DFT results

Compound, Space group, Method, Result, experiment
RhSi (rhodium silicide), P4/mmm, DFT-r2SCAN, ΔEf -0.53 eV atom⁻¹, "RhSi (P213): formation enthalpy -122.17 kJ/mol, or -0.63312 eV/atom"
alpha-Gd2S3, -, DFT-PBE, density 6.11 g/cm³; decomposition energy (negative if stable) 8 meV/atom; E_coh 5.41 eV atom⁻¹, density 6.15 g/cm³ (orthorhombic)
KAg2Bi intermetallic, Cmmm, DFT-r2SCAN, ΔEf 0.05 eV atom⁻¹, -
FePtO4 (iron platinum oxide), Cmmm, DFT-r2SCAN, volume per atom 10.6 Å³/atom, -